cyclic CH(CH2CH3)CH2CH2CH2CH2CH2 adsorbed on the Mo(111) surface; r2SCAN+rVV10//rev-vdW-DF2 (remark: the same calculation in rev-vdW-DF2 missed its lab check); adsorption energy (negative values indicate binding) -0.94 eV; formation energy referenced to gas-phase CH4 and H2 4.76 eV
Ni/Si-terminated NiSi(111) with adsorbed CH3NH2; r2SCAN+rVV10//rev-vdW-DF2 (remark: the same calculation in rev-vdW-DF2 missed its lab check); adsorption energy (negative values indicate binding) -1.70 eV; formation energy relative to CH4(g), NH3(g) and H2(g) -0.55 eV
Si2Cl6 on an amorphous SiO2 film surface with [OH] = 4.1 nm⁻², coverage 0.69 × 10¹⁴ cm⁻², molecular state; rev-vdW-DF2//r2SCAN+rVV10 (remark: the same calculation in r2SCAN+rVV10 missed its lab check; one small patch, and a learned potential made the glass; the surface is metastable, as it has a lower form); E_ads (negative for stable adsorption) -0.70 eV
RuO4 adsorbed on bare Ir(111), coverage 0.98 per nm², intact; r2SCAN+rVV10 (remark: this method missed its lab check; at best metastable, as a reacted form is lower in r2SCAN+rVV10); E_ads (negative for stable adsorption) -3.40 eV
SiMe4 adsorbed on fluorinated monoclinic ZrO2(-111), with 18.0 F per nm², coverage 0.75 × 10¹⁴ cm⁻², molecular state; rev-vdW-DF2//r2SCAN+rVV10 (remark: not checked against measurements; the surface is metastable, as it has a lower form); E_ads (negative for stable adsorption) -0.32 eV
PF3 on Rh(211); r2SCAN+rVV10//rev-vdW-DF2 (remark: the same calculation in rev-vdW-DF2 missed its lab check; the slab's lower magnetic state isn't used); adsorption energy (negative values indicate binding) -2.27 eV; formation energy relative to HF(g), PH3(g) and H2(g) -3.67 eV
Zr(NMe2)4 adsorbed on bare bixbyite Y2O3(111), coverage 0.52 × 10¹⁴ cm⁻², molecular state; RPBE-D3//r2SCAN+rVV10 (remark: not checked against measurements); E_ads (negative for stable adsorption) -2.85 eV
Al(CH3)3 on Cu(111); RPBE//rev-vdW-DF2 (remark: the same calculation in rev-vdW-DF2 missed its lab check); adsorption energy (negative values indicate binding) 0.27 eV; formation energy referenced to solid Al and gas-phase CH4 and H2 2.37 eV
SiCl4 on GaN(10-10) with each top-layer Ga capped by one F and each top-layer N by one H, coverage 1.01 × 10¹⁴ cm⁻², molecular state; HSE06-D3//r2SCAN+rVV10 (remark: not checked against measurements; at best metastable, as a reacted form is lower in r2SCAN+rVV10); E_ads (negative for stable adsorption) -0.57 eV
atomic chlorine on the aluminum-terminated (110) face of γ-TiAl; optB88-vdW//rev-vdW-DF2 (remark: the same calculation in rev-vdW-DF2 missed its lab check); adsorption energy (negative values indicate binding) -3.61 eV; formation energy referenced to gas-phase HCl and H2 -1.41 eV
hexafluorobutadiene adsorbed on bare AlN(10-10), coverage 1.08 × 10¹⁴ cm⁻², molecular state; RPBE-D3//r2SCAN+rVV10 (remark: not checked against measurements; at best metastable, as a reacted form is lower in r2SCAN+rVV10); E_ads (negative for stable adsorption) -2.35 eV
HBr/Cl/Si0.5Ge0.5(100)-(2×1) with 1 ML Cl, i.e. one Cl per surface dimer atom, coverage 0.82 × 10¹⁴ cm⁻², molecular state; r2SCAN+rVV10 (remark: not checked against measurements; one random arrangement of the alloy); E_ads (negative for stable adsorption) -0.17 eV
SiBr3N(CH3)2 adsorbed on Si-terminated TiSi(210) (axes b < c < a); optB88-vdW//rev-vdW-DF2 (remark: the same calculation in rev-vdW-DF2 missed its lab check); adsorption energy (negative values indicate binding) -1.15 eV; formation energy relative to CH4(g), NH3(g), SiH4(g), HBr(g) and H2(g) -2.23 eV
Zr(NMe2)4 adsorbed on Si(110), with one H on each top Si atom, coverage 0.80 × 10¹⁴ cm⁻², molecular state; r2SCAN+rVV10 (remark: not checked against measurements); E_ads (negative for stable adsorption) -0.60 eV
NH on clean CoSi2(111) with a Si-Co-Si trilayer termination, coverage 0.91 × 10¹⁴ cm⁻², molecular state; vdW-DF2 (remark: not checked against measurements; a bond of the surface opens); E_ads (negative for stable adsorption) -3.63 eV
NMe3 adsorbed on fluorinated α-Al2O3(0001), with 15.3 bridging F per nm², coverage 0.73 per nm², intact; r2SCAN+rVV10 (remark: not checked against measurements); E_ads (negative for stable adsorption) -0.45 eV
Ru(EtCp)2 adsorbed on Ge(100)-(2×1), with one H on each dimer atom, coverage 0.78 × 10¹⁴ cm⁻², molecular state; RPBE-D3//r2SCAN+rVV10 (remark: not checked against measurements); E_ads (negative for stable adsorption) -0.62 eV
Me2NH on bare Pd(111), coverage 0.95 × 10¹⁴ cm⁻², molecular state; vdW-DF2 (remark: the same calculation in r2SCAN+rVV10 missed its lab check); E_ads (negative for stable adsorption) -0.99 eV
methanol vapor adsorbed on unpassivated W(110), coverage 0.88 × 10¹⁴ cm⁻², molecular state; vdW-DF2 (remark: the same calculation in r2SCAN+rVV10 missed its lab check); E_ads (negative for stable adsorption) -0.69 eV
AlCl3 adsorbed on bare bixbyite In2O3(111), coverage 0.56 per nm², intact; rev-vdW-DF2//r2SCAN+rVV10 (remark: not checked against measurements; counts from the monomer, though the vapour can be largely dimers); E_ads (negative for stable adsorption) -2.88 eV
N2O(ads) on freestanding ML-MoS2, coverage 0.72 × 10¹⁴ cm⁻², molecular state; RPBE-D3//r2SCAN+rVV10 (remark: not checked against measurements); E_ads (negative for stable adsorption) -0.17 eV
adsorbed Al(C2H5)Cl2 on Al-terminated RuAl(100); rev-vdW-DF2 (remark: this method missed its lab check); adsorption energy (negative values indicate binding) -2.27 eV; ΔE_form (ref. Al(s), CH4(g), HCl(g), H2(g)) -3.03 eV
SiBr2I2 adsorbed on Si-terminated NbSi2(10-12); optB88-vdW//rev-vdW-DF2 (remark: the same calculation in rev-vdW-DF2 missed its lab check); adsorption energy (negative values indicate binding) -0.84 eV; E_form using HBr, SiH4, HI and H2 gases as references -3.74 eV
methanol vapor adsorbed on unpassivated Ru(0001), coverage 0.99 × 10¹⁴ cm⁻², molecular state; RPA@PBEsol//r2SCAN+rVV10 (remark: this method missed its lab check); E_ads (negative for stable adsorption) -0.63 eV